First-principles data

We ran PBEsol ΔSCF on r²SCAN+rVV10 geometries on an N atom (in C2H6N; bonded to 2 C, and to Hf of the surface) of the adsorbed product of the step Sn(NMe2)4 → Sn(NMe2)3* + NMe2* on bare monoclinic-phase HfO$_{2}$ ($\bar{1}$11) substrate (at a coverage of 0.76/nm²) (remark: its lab check passed, but had no case like this; the product may have lower forms) and found that its E$_{B}$(N 1s) (adsorbate-free surface E$_{vac}$ = 0, calibrated to one experimental line) is 402.34 eV.
We ran HSE06 ΔSCF on r²SCAN+rVV10 geometries on a surface N atom (bonded to 4 Si; 1.9 Å below the adsorbate-free surface's top heavy atom) beside intact adsorbed Hf(NMe2)4 on β-Si$_{3}$N$_{4}$ (10$\bar{1}$0) surface without adsorbates (at a coverage of 0.76/nm²) (remark: its lab check passed, but had no case like this; at best metastable, as a reacted form is lower; a bond of the surface opens) and found that its E$_{B}$(N 1s) (adsorbate-free surface E$_{vac}$ = 0, calibrated to one experimental line) is 404.22 eV and its N 1s chemical shift referenced to the substrate's own N 1s line is 0.63 eV.
When an N atom (bonded to 2 C and Si, and to Cu of the surface) of intact adsorbed SiH2(NMe2)2 on adsorbate-free Cu (111) facet (at a coverage of 1.14/nm²) is calculated with r²SCAN ΔSCF on r²SCAN+rVV10 geometries (remark: its lab check passed, but had no case like this), the N 1s core-level binding energy (CLBE, Fermi-level reference, aligned to one measured peak) is 398.90 eV.
We ran r²SCAN ΔSCF on r²SCAN+rVV10 geometries on an N atom (bonded to H and 2 C, and to Si of the surface) of intact adsorbed HNEtMe on clean Si-Co-Si trilayer-terminated CoSi$_{2}$(111) (at a coverage of 0.91/nm²) (remark: its lab check passed, but had no case like this) and found that its N 1s core-level binding energy (CLBE, Fermi-level reference, aligned to one measured peak) is 400.60 eV.
When an N atom (bonded to 2 H and C, and to Ru of the surface; donating an H bond to O) of intact adsorbed (3-aminopropyl)triethoxysilane on Ru(0001)-(1×1)-H with H in all fcc hollows (at a coverage of 0.63/nm²) is calculated with PBEsol ΔSCF on r²SCAN+rVV10 geometries (remark: its lab check passed, but had no case like this; at best metastable, as a reacted form is lower), the N 1s core-level binding energy (CLBE, Fermi-level reference, aligned to one measured peak) is 399.17 eV.
We ran r²SCAN ΔSCF on r²SCAN+rVV10 geometries on an N atom (in C6H18N3Ti; bonded to 2 C and Ti, and to Co of the surface) of the adsorbed product of the step Ti(NMe2)4 → Ti(NMe2)3* + NMe2* on bare Co(0001) (coverage 1.19 per nm²) (remark: its lab check passed, but had no case like this; the product may have lower forms) and found that its N 1s core-level binding energy (CLBE, Fermi-level reference, aligned to one measured peak) is 398.27 eV.
We ran PBEsol ΔSCF on r²SCAN+rVV10 geometries on an N atom (bonded to 2 C) of intact adsorbed pyridine on bare diamond(100), with symmetric dimers (2×1) (at a coverage of 0.99/nm²) (remark: less sure, as electrons probably drifted into a level that the hole pulls down) and found that its E$_{B}$(N 1s) (adsorbate-free surface E$_{vac}$ = 0, calibrated to one experimental line) is 403.86 eV.
We ran r²SCAN ΔSCF on HSE06 geometries on an added N atom (bonded to 3 Si at 1.81 to 1.82 Å; 1.2 Å into the Si0.75Ge0.25 from the interface) at a Si dangling bond (backed by three Si, a centre of the Pb family) with N in place of the Si (charge 0; 1.2 Å into the Si0.75Ge0.25 from the interface) in a stack of SiO$_{2}$ on Si$_{0.75}$Ge$_{0.25}$(110) pseudomorphic to Si (remark: atoms' shifts narrowly missed their lab check; one small model of the interface) and found that its N 1s BE referenced to the Si$_{0.75}$Ge$_{0.25}$ VBM (calibrated to a single experimental peak) is 397.61 eV.
We ran r²SCAN ΔSCF on r²SCAN+rVV10 geometries on an N atom (in C6H18N3Sn; bonded to 2 C and Sn) of reacted Sn(NMe2)4 (split into C6H18N3Sn (on Ta) and C2H6N (on Ta)) on clean, distorted cubic TaN(100) surface (at a coverage of 0.65/nm²) (remark: its lab check passed, but had no case like this; the thin slab distorts; the surface is metastable, as it has a lower form; the slab is probably too thin, so it may be 0.4 eV off; other products may be lower; the hole is probably overscreened in this small cell) and found that its N 1s core-level binding energy (CLBE, Fermi-level reference, aligned to one measured peak) is 398.84 eV, its N 1s chemical shift referenced to the substrate's own N 1s line is 0.41 eV and its relaxation contribution to the N 1s chemical shift with respect to the substrate peak is 1.59 eV.
We ran PBEsol ΔSCF on r²SCAN+rVV10 geometries on an N atom (in a molecule with no bond to the surface; bonded to H, N and C) of intact adsorbed benzotriazole on Si(100)-(2×1), with one OH and one H on each dimer, and every OH on the same side of the row (coverage 0.85 per nm²) (remark: its lab check passed, but had no case like this; the surface is metastable, as it has a lower form; less sure, as electrons probably drifted into a level that the hole pulls down) and found that its E$_{B}$(N 1s) (adsorbate-free surface E$_{vac}$ = 0, calibrated to one experimental line) is 406.42 eV.
We ran r²SCAN ΔSCF on r²SCAN+rVV10 geometries on an N atom (bonded to 2 C and Si, and to Ti of the surface) of intact adsorbed SiMe3(NMe2) on bare anatase TiO2(101) (coverage 0.86 per nm²) (remark: its lab check passed, but had no case like this) and found that its E$_{B}$(N 1s) (adsorbate-free surface E$_{vac}$ = 0, calibrated to one experimental line) is 404.28 eV.
We ran PBEsol ΔSCF on r²SCAN+rVV10 geometries on a surface N atom (bonded to H and 3 Ti, and to B of the adsorbate; donating 2 H bonds to N; 0.2 Å above the adsorbate-free surface's top heavy atom) beside intact adsorbed BF3 on TiN(111), with a full layer of NH in the places of the next N (coverage 1.08 per nm²) (remark: its lab check passed, but had no case like this; an idealized termination) and found that its N 1s core-level binding energy (CLBE, Fermi-level reference, aligned to one measured peak) is 397.28 eV and its N 1s chemical shift referenced to the substrate's own N 1s line is -0.15 eV.
When an N atom (in C9H17N2Zr; bonded to 2 C and Zr; one of 2 alike) of the adsorbed product of the step Si-H* + ZrCp(NMe2)3 → Si-Zr(C5H5)(NMe2)2* + HNMe2 on H-terminated Si$_{0.5}$Ge$_{0.5}$(100)-(2×1) (one H per dimer atom) (at a coverage of 0.82/nm²) is calculated with r²SCAN ΔSCF on r²SCAN+rVV10 geometries (remark: its lab check passed, but had no case like this; one random arrangement of the alloy; the product may have lower forms), the E$_{B}$(N 1s) (adsorbate-free surface E$_{vac}$ = 0, calibrated to one experimental line) is 402.66 eV.
When an N atom (bonded to 1 Ta at 2.11 Å and 5 Ti at 2.12 to 2.18 Å; in the electrode's outer plane) in a stack of amorphous Ta2O5 between TiN(001) electrodes is calculated with PBEsol ΔSCF on r²SCAN geometries (remark: atoms' shifts narrowly missed their lab check; one small model of the interface), the N 1s core-electron binding energy (CEBE) from the Fermi level, with one-line calibration to experiment is 397.74 eV, the N 1s CLS vs. mean BE inside the electrode is 0.36 eV, the initial-state N 1s CLS (vs. electrode interior average) is 0.28 eV and the final-state relaxation contribution to the N 1s binding-energy shift with respect to the average line inside the electrode is 0.08 eV.
We ran r²SCAN ΔSCF on r²SCAN+rVV10 geometries on an N atom (in C4H12N2Sn; bonded to 2 C and Sn; one of 2 alike) of the adsorbed product of the step O-H* + O-Sn(NMe2)3* → (O)2Sn(NMe2)2* + HNMe2 (earlier: Sn(NMe2)4 binds at O-H and loses NMe2 as HNMe2) on hydroxylated β-Ga2O3(010), with 5.8 terminal OH and 5.8 bridging OH per nm² (coverage 0.73 per nm²) (remark: its lab check passed, but had no case like this; the product may have lower forms) and found that its E$_{B}$(N 1s) (adsorbate-free surface E$_{vac}$ = 0, calibrated to one experimental line) is 402.37 eV.
We ran r²SCAN ΔSCF on an added N atom (bonded to 3 Ti at 2.07 to 2.26 Å and 2 Hf at 2.09 to 2.26 Å; 1.5 Å outside the electrode's outer plane that the polarization points towards) at interstitial N (1.5 Å outside the electrode's outer plane that the polarization points towards) in a stack of TiN(111)–orthorhombic Hf$_{0.5}$Zr$_{0.5}$O$_{2}$–TiN(111) sandwich structure with its oxygen content raised by 5.6 atoms/nm² (remark: atoms' shifts narrowly missed their lab check; one small model of the interface; the oxide has a head-to-head domain wall; includes a wider rearrangement of the stack) and found that its N 1s core-electron binding energy (CEBE) from the Fermi level, with one-line calibration to experiment is 397.24 eV and its E$_{B}$(N 1s) − mean E$_{B}$(N 1s, defect-free electrode interior) is 0.26 eV.
When an N atom (bonded to 2 C and Ga) of intact adsorbed Ga(NMe2)3 on amorphous InGaZnO$_{4}$ surface with OH at an areal density of 6.9 nm⁻² (at a coverage of 0.86/nm²) is calculated with r²SCAN ΔSCF on r²SCAN+rVV10 geometries (remark: its lab check passed, but had no case like this; one small patch, and a learned potential made the glass; the surface is metastable, as it has a lower form; a bond of the surface opens), the E$_{B}$(N 1s) (adsorbate-free surface E$_{vac}$ = 0, calibrated to one experimental line) is 402.74 eV.
We ran PBEsol ΔSCF on HSE06 geometries on an added N atom (bonded to 1 Si at 1.70 Å, 2 Zn at 1.93 to 2.10 Å and 1 In at 2.12 Å; 0.3 Å into the amorphous InGaZnO4 from the interface) at an O vacancy with 2 N in place of 2 O beside it (charge +5; spin moment 1 μB; 1.4 Å into the amorphous InGaZnO4 from the interface) in a stack of amorphous SiO$_{2}$ film on amorphous InGaZnO$_{4}$ (remark: atoms' shifts narrowly missed their lab check; one small model of the interface; the mean of any spin-split line; includes a wider rearrangement of the stack; an unsure alignment; atoms move off their sites; the defect has rebonded away from its first site) and found that its N 1s core-level binding energy referenced to the a-InGaZnO$_{4}$ VBM (calibrated against one experimental line) is 395.52 eV.
We ran r²SCAN ΔSCF on r²SCAN+rVV10 geometries on an N atom (in C2H6N; bonded to 2 C, and to 2 Ti of the surface) of reacted SiMe2(NMe2)2 (split into C4H10NSi (on Ti), 2 × H (on Ti) and C2H6N (on Ti)) on adsorbate-free Ti (0001) facet (at a coverage of 0.84/nm²) (remark: its lab check passed, but had no case like this; other products may be lower) and found that its N 1s core-level binding energy (CLBE, Fermi-level reference, aligned to one measured peak) is 398.58 eV.
We ran r²SCAN ΔSCF on r²SCAN+rVV10 geometries on an N atom (bonded to C and W, and to Ir of the surface) of intact adsorbed W(NtBu)2(NMe2)2 on adsorbate-free Ir (111) facet (at a coverage of 0.63/nm²) (remark: its lab check passed, but had no case like this) and found that its N 1s core-level binding energy (CLBE, Fermi-level reference, aligned to one measured peak) is 397.44 eV.
When an N atom (in C6H18N3Zr; bonded to 2 C and Zr; one of 2 alike) of the adsorbed product of the step O-H* + Zr(NMe2)4 → O-Zr(NMe2)3* + HNMe2 on hydroxylated monoclinic ZrO$_{2}$(001) surface (7.5 bridging OH/nm²) (at a coverage of 0.93/nm²) is calculated with PBEsol ΔSCF on r²SCAN+rVV10 geometries (remark: its lab check passed, but had no case like this; the product may have lower forms), the E$_{B}$(N 1s) (adsorbate-free surface E$_{vac}$ = 0, calibrated to one experimental line) is 402.52 eV.
We ran r²SCAN ΔSCF on r²SCAN+rVV10 geometries on an N atom (in C6H8N, which has no bond to the surface; bonded to 3 H and C; donating 3 H bonds to O) of reacted aniline (turned into C6H8N (with H from the slab, with no bond to the surface)) on GaN(0001) with its top Ga layer fully capped by OH and H$_{2}$O in a 3:1 ratio (at a coverage of 0.95/nm²) (remark: its lab check passed, but had no case like this; the slab has an unscreened polarization field; the surface is metastable, as it has a lower form; the slab's own field lowers the top's lines by roughly 0.2 eV against the substrate's; other products may be lower) and found that its E$_{B}$(N 1s) (adsorbate-free surface E$_{vac}$ = 0, calibrated to one experimental line) is 405.50 eV, its N 1s chemical shift referenced to the substrate's own N 1s line is 3.29 eV and its N 1s BE shift from the substrate line (initial-state part only) is 1.35 eV.
We ran HSE06 ΔSCF on r²SCAN+rVV10 geometries on an N atom (in C6H18N3Ti; bonded to 2 C and Ti; one of 2 alike) of the adsorbed product of the step Ti(NMe2)4 → Ti(NMe2)3* + NMe2* on bare (110) face of GaAs (at a coverage of 0.74/nm²) (remark: its lab check passed, but had no case like this; the product may have lower forms; less sure, as electrons probably drifted into a level that the hole pulls down) and found that its E$_{B}$(N 1s) (adsorbate-free surface E$_{vac}$ = 0, calibrated to one experimental line) is 403.52 eV.
We ran PBEsol ΔSCF on r²SCAN+rVV10 geometries on an N atom (in C8H24N4Ta; bonded to 2 C and Ta; N-C 1.45 to 1.46 Å, N-Ta 2.04 Å) of the adsorbed product of the step Ta(NMe2)5 → Ta(NMe2)4* + NMe2* on clean (100) surface of germanium with p(2×2) ordering of buckled dimers (at a coverage of 0.78/nm²) (remark: its lab check passed, but had no case like this; the product may have lower forms) and found that its E$_{B}$(N 1s) (adsorbate-free surface E$_{vac}$ = 0, calibrated to one experimental line) is 403.38 eV.
We ran PBEsol ΔSCF on r²SCAN+rVV10 geometries on an N atom (in C8H24N4Ta; bonded to 2 C and Ta, and to W of the surface; one of 3 alike) of the adsorbed product of the step Ta(NMe2)5 → Ta(NMe2)4* + NMe2* on bare W(110) (coverage 0.88 per nm²) (remark: its lab check passed, but had no case like this; the product may have lower forms) and found that its N 1s core-level binding energy (CLBE, Fermi-level reference, aligned to one measured peak) is 399.36 eV.
We ran LAK ΔSCF on r²SCAN geometries on an N atom (bonded to 4 Ti at 1.98 to 2.09 Å; 2.2 Å from the defect's centre; in the electrode's outer plane) at a Ti vacancy (in the electrode's outer plane) in a stack of a-HfO$_{2}$ between two TiN(001) contacts (remark: atoms' shifts narrowly missed their lab check; one small model of the interface; the stack has a lower, rebuilt form) and found that its N 1s core-electron binding energy (CEBE) from the Fermi level, with one-line calibration to experiment is 395.90 eV and its E$_{B}$(N 1s) − mean E$_{B}$(N 1s, defect-free electrode interior) is -1.16 eV.
When an added N atom (bonded to 2 H at 1.00 to 1.01 Å and 1 Si at 1.71 Å; 0.3 Å into the amorphous SiO2 from the Si/SiO2 interface at the channel's upper face) at a Si dangling bond (backed by two Si and one O) with added NH2 (charge 0; 0.2 Å into the amorphous SiO2 from the Si/SiO2 interface at the channel's upper face) in a stack of HfO2/SiO2 on Si(001) is calculated with PBEsol ΔSCF on HSE06 geometries (remark: atoms' shifts narrowly missed their lab check; one small model of the interface), the N 1s peak position in binding energy (zero at the Si VBM, one-point experimental calibration) is 397.89 eV.
We ran r²SCAN ΔSCF on HSE06 geometries on an added N atom (bonded to 1 O at 1.52 Å, 1 Zn at 2.01 Å and 2 Hf at 2.12 to 2.14 Å; 0.2 Å into the amorphous HfO2 from the interface) at an O vacancy with added NH (charge +2; 0.4 Å into the amorphous In3GaZn2O8 from the interface) in a stack of amorphous HfO2 on amorphous In3GaZn2O8 (remark: atoms' shifts narrowly missed their lab check; one small model of the interface; includes a wider rearrangement of the stack; the passivant doesn't stay bonded at the defect; a lower structure may be missing) and found that its core-level N 1s binding energy (on a scale that puts the mean O 1s line of the amorphous HfO2 at 531 eV, calibrated to one measured line of each element) is 399.14 eV.
When an N atom (in C12H29N3Ta; bonded to C and Ta) of the adsorbed product of the step O-H* + Ta(NtBu)(NEt2)3 → O-Ta(NtBu)(NEt2)2* + HNEt2 on amorphous Ta$_{2}$O$_{5}$ surface with OH at an areal density of 4.7 nm⁻² (at a coverage of 0.79/nm²) is calculated with PBEsol ΔSCF on r²SCAN+rVV10 geometries (remark: its lab check passed, but had no case like this; one small patch, and a learned potential made the glass; the surface is metastable, as it has a lower form; the product may have lower forms), the E$_{B}$(N 1s) (adsorbate-free surface E$_{vac}$ = 0, calibrated to one experimental line) is 400.66 eV.
When an added N atom (bonded to 4 Al at 1.78 to 2.14 Å; 5.3 Å into the amorphous Al2O3 from the interface) at an O vacancy with added N (charge -1; 5.3 Å into the amorphous Al2O3 from the interface) in a stack of amorphous Al2O3 on amorphous InGaZn4O7 is calculated with HSE06 ΔSCF (remark: atoms' shifts narrowly missed their lab check; one small model of the interface), the core-level N 1s binding energy (on a scale that puts the mean O 1s line of the amorphous Al2O3 at 531 eV, calibrated to one measured line of each element) is 395.57 eV.
When a surface N atom (bonded to 3 Al, and to Ga of the adsorbate; 0.1 Å above the adsorbate-free surface's top heavy atom; one of 2 alike) beside reacted GaEt3 (split into C4H10Ga (on Al and N) and C2H5 (on Al)) on bare (10$\bar{1}$0) face of AlN (at a coverage of 1.08/nm²) is calculated with HSE06 ΔSCF on r²SCAN+rVV10 geometries (remark: its lab check passed, but had no case like this; other products may be lower), the E$_{B}$(N 1s) (adsorbate-free surface E$_{vac}$ = 0, calibrated to one experimental line) is 401.34 eV and the N 1s chemical shift referenced to the substrate's own N 1s line is 0.22 eV.